transition-state theory on rev-vdW-DF2//r2SCAN+rVV10 predicts that the reaction N-H* + AlCl3 → N-AlCl2* + HCl (first ligand exchange) on AlN(10-10), with one NH2 on each top Al and one H on each top N (0.93 nm² cell) (remark: r2SCAN+rVV10 missed its lab check on barriers; the products lie above the transition state) has a log10 of the rate coefficient in s⁻¹ for crossing the barrier out of the adsorbed state at 100 °C of 5.4, a log10 of the rate coefficient in s⁻¹ for crossing the barrier out of the adsorbed state at 200 °C of 7.0, a log10 of the rate coefficient in s⁻¹ for crossing the barrier out of the adsorbed state at 300 °C of 8.0 and a log10 of the rate coefficient in s⁻¹ for crossing the barrier out of the adsorbed state at 400 °C of 8.8. transition-state theory on HSE06-D3(BJ)//r2SCAN+rVV10 gives the reaction SiH4(g) → SiH3* + H* (dissociative adsorption) at the two atoms of one dimer (bare Ge and bare Ge) on clean Si0.5Ge0.5(001)-(2×1) surface, pseudomorphically strained to Si (−2.0% strain) (A = 2.36 nm² per surface cell) (remark: r2SCAN+rVV10 missed its lab check on barriers; one random arrangement of the alloy) a log10 of the rate coefficient in s⁻¹ for crossing the barrier out of the adsorbed state at 800 °C of 8.8 and a log10 of the rate coefficient in s⁻¹ for crossing the barrier out of the adsorbed state at 1000 °C of 9.3. transition-state theory on ωB97M-V//r2SCAN+rVV10 predicts that the reaction O-H* + SiMe3Cl → O-SiMe3* + HCl (first ligand exchange) on amorphous SiO2 with a surface OH concentration of 4.1 per nm² (A = 1.45 nm² per surface cell) (remark: r2SCAN+rVV10 missed its lab check on barriers; one patch of a glass that a learned potential made; the reference surface relaxed to a lower form) has a log10 of the rate coefficient in s⁻¹ for crossing the barrier out of the adsorbed state at 300 °C of -0.1 and a log10 of the rate coefficient in s⁻¹ for crossing the barrier out of the adsorbed state at 400 °C of 1.6. transition-state theory on r2SCAN+rVV10 predicts that the reaction H* + H* → H2(g) (recombinative desorption) at the two atoms of one dimer (Si-H and Si-H) on otherwise adsorbate-free Si(001)-2×1 at −3.0% in-plane strain (A = 2.22 nm² per surface cell) (remark: this method missed its lab check on barriers) has a log10 of the rate coefficient for crossing the barrier, in s⁻¹, at 400 °C of -4.4, a log10 of the rate coefficient for crossing the barrier, in s⁻¹, at 600 °C of -0.3, a log10 of the rate coefficient for crossing the barrier, in s⁻¹, at 800 °C of 2.3 and a log10 of the rate coefficient for crossing the barrier, in s⁻¹, at 1000 °C of 4.1. transition-state theory on r2SCAN+rVV10 gives the ligand transfer O* + SOCl2 → O-SOCl* + Cl*, which hands Cl to a top Hf atom (originally bonded to 6 O) on clean (-111)-oriented slab of monoclinic HfO2 (surface area of 1.31 nm² per cell) (remark: not checked against measurements; a higher saddle may lie on the way; the ligand ends on another atom; the saddle covers only a later part of the step) a log10 of the unimolecular rate constant in s⁻¹ at 150 °C, adsorbed state to transition state of 11.7, a log10 of the unimolecular rate constant in s⁻¹ at 250 °C, adsorbed state to transition state of 11.9 and a log10 of the unimolecular rate constant in s⁻¹ at 350 °C, adsorbed state to transition state of 12.0. transition-state theory on r2SCAN+rVV10 gives the reaction OH* + aniline → NHPh* + H2O (surface group's replacement) on monoclinic ZrO2(-111) with a bridging hydroxyl coverage of 4.5 OH/nm² (A = 1.33 nm² per surface cell) (remark: not checked against measurements; the barrier may be largely the molecule's release from another site; the product isn't quite the equation's; the products lie above the transition state) a log10 of the rate coefficient in s⁻¹ for crossing the barrier out of the adsorbed state at 100 °C of 10.7, a log10 of the rate coefficient in s⁻¹ for crossing the barrier out of the adsorbed state at 200 °C of 11.1, a log10 of the rate coefficient in s⁻¹ for crossing the barrier out of the adsorbed state at 300 °C of 11.3 and a log10 of the rate coefficient in s⁻¹ for crossing the barrier out of the adsorbed state at 400 °C of 11.5. transition-state theory on r2SCAN+rVV10 gives the reaction MoO2Cl* → MoO2* + Cl* (further dissociation; following MoO2Cl2 → MoO2Cl* + Cl*; the grafted Mo is bonded to three Ge of the surface) on bare Ge(100) showing the p(2×2) buckled-dimer structure (A = 1.28 nm² per surface cell) (remark: not checked against measurements; a lower path may exist) a log10 of the rate coefficient for crossing the barrier, in s⁻¹, at 100 °C of -4.8, a log10 of the rate coefficient for crossing the barrier, in s⁻¹, at 200 °C of -1.2, a log10 of the rate coefficient for crossing the barrier, in s⁻¹, at 300 °C of 1.1 and a log10 of the rate coefficient for crossing the barrier, in s⁻¹, at 400 °C of 2.8. transition-state theory on rev-vdW-DF2//r2SCAN+rVV10 gives the reaction Si2H6(g) → Si2H5* + H* (dissociative adsorption) at the two atoms of one dimer (bare Si and bare Si) on clean Si(001)-2×1 with one As atom at the nearest top-layer site of the same type, not bonded to the site (A = 2.36 nm² per surface cell) (remark: r2SCAN+rVV10 missed its lab check on barriers) a log10 of the rate coefficient in s⁻¹ for crossing the barrier out of the adsorbed state at 800 °C of 10.4 and a log10 of the rate coefficient in s⁻¹ for crossing the barrier out of the adsorbed state at 1000 °C of 10.6. transition-state theory on HSE06-D3(BJ)//r2SCAN+rVV10 gives the reaction AsH3(g) → AsH2* + H* (dissociative adsorption; AsH2 goes to the Ga atom and H to the Si atom) at the two atoms of one dimer (bare Si and bare Ga) on bare Si(001)-2×1 surface (A = 2.36 nm² per surface cell) (remark: r2SCAN+rVV10 missed its lab check on barriers; a lower path may exist; the adsorbed state is at another site) a log10 of the rate coefficient in s⁻¹ for crossing the barrier out of the adsorbed state at 400 °C of 5.8, a log10 of the rate coefficient in s⁻¹ for crossing the barrier out of the adsorbed state at 600 °C of 7.5, a log10 of the rate coefficient in s⁻¹ for crossing the barrier out of the adsorbed state at 800 °C of 8.5 and a log10 of the rate coefficient in s⁻¹ for crossing the barrier out of the adsorbed state at 1000 °C of 9.3. transition-state theory on RPBE//r2SCAN+rVV10 gives the etch step *WO + *O → WO2(g) (the W is an adatom, and takes O from the terrace) on W(110) with a terrace O density of 3.5 per nm² (surface area of 1.13 nm² per cell) (remark: not checked against measurements; the products lie above the transition state) a log10 of the rate coefficient for barrier crossing in s⁻¹ at 25 °C of 2.6, a log10 of the rate coefficient for barrier crossing in s⁻¹ at 250 °C of 7.1 and a log10 of the rate coefficient for barrier crossing in s⁻¹ at 600 °C of 9.5. transition-state theory on HSE06-D3(BJ)//r2SCAN+rVV10 gives the reaction Si2H6(g) → Si2H5* + H* (dissociative adsorption) at the two atoms of one dimer (bare Si and bare Si) on clean Si(001)-2×1 with one P atom at the nearest top-layer site of the same type, not bonded to the site (A = 2.36 nm² per surface cell) (remark: r2SCAN+rVV10 missed its lab check on barriers) a log10 of the rate coefficient in s⁻¹ for crossing the barrier out of the adsorbed state at 1000 °C of 10.6. transition-state theory on r2SCAN+rVV10 gives the etch step (*N)SiF3 + HF(g) + NH3(g) → *NH + NH3(g) + SiF4(g) (HF breaking the last Si-N back bond, with NH3 as the proton's relay; once the site has reacted with 2 HF) on Si3N4 (amorphous, surface F: 4.3 nm⁻², surface NH: 4.3 nm⁻²) (Si site with initial Si-F bond lengths of 1.57, 1.58 and 1.58 Å and Si-N of 1.67 Å, cleavage of the 1.67 Å bond, 1.16 nm² surface cell) (remark: this method missed its lab check on barriers; its edge-sharing tetrahedra may be unusually reactive; one patch of a glass that a learned potential made; one site of one small amorphous model; the products lie above the transition state; the surface is metastable, as it has a lower form) a common logarithm of the rate coefficient in s⁻¹ for crossing the barrier from the adsorbed state at 25 °C of 1.8, a common logarithm of the rate coefficient in s⁻¹ for crossing the barrier from the adsorbed state at 250 °C of 5.7 and a common logarithm of the rate coefficient in s⁻¹ for crossing the barrier from the adsorbed state at 600 °C of 7.8. transition-state theory on RPBE//r2SCAN+rVV10 predicts that the reaction Si (adatom) + Ga (top layer) → Si (top layer) + Ga (adatom) (an adatom's exchange into the top layer) on clean GaAs(110) (1.35 nm² cell) (remark: not checked against measurements) has a log10 of the rate coefficient for crossing the barrier, in s⁻¹, at 400 °C of 9.2, a log10 of the rate coefficient for crossing the barrier, in s⁻¹, at 550 °C of 9.8 and a log10 of the rate coefficient for crossing the barrier, in s⁻¹, at 700 °C of 10.3.